Simulation summary

AlGa4N3P2 (C2) by HSE06 hybrid DFT (remark: doubtful: it includes the strain energy of another functional's geometry) → heat of formation -0.48 eV atom⁻¹
Ag2F4RuS2 (C2/m) by r2SCAN+rVV10 → heat of formation -1.13 eV atom⁻¹
ordered Ga0.25Al0.75As0.5Sb0.25P0.25 (Pm) by r2SCAN meta-GGA → heat of formation -0.49 eV atom⁻¹
AgAu3Pd4V4 (C2) by r2SCAN meta-GGA (remark: doubtful: it includes the strain energy of another functional's geometry) → heat of formation -0.11 eV atom⁻¹
Au2Ag4InSn3 (Amm2) by PET-OMat-S (machine-learned potential) → heat of formation -0.02 eV atom⁻¹
NbPt2SeS2Te3 (Cm) by HSE06 hybrid DFT (remark: doubtful: it includes the strain energy of another functional's geometry) → heat of formation -0.46 eV atom⁻¹
InGaAl4Sb2As4 (Cm) by GAM → heat of formation 0.13 eV atom⁻¹
YMnGe (P4/nmm) by r2SCAN meta-GGA (remark: doubtful) → heat of formation -0.70 eV atom⁻¹